An O atom (bonded to 2 In, 1 Ga and 1 Zn; 3.52 Å from the defect) at interstitial H (charge +1; as a hydroxyl; nearest metals Ga at 2.5 Å, In at 2.8 Å, In at 2.9 Å, In at 3.0 Å and In at 3.0 Å) in reduced-density amorphous InGaZnO₄ (ρ = 4.75 g cm⁻³) was studied in HSE06 on r²SCAN geometries (remark: such values missed their lab check; a learned potential made the glass; includes a lasting rearrangement of the glass), where its ¹⁷O quadrupole coupling C_Q (eQV_zz/h) equals -1.02 MHz.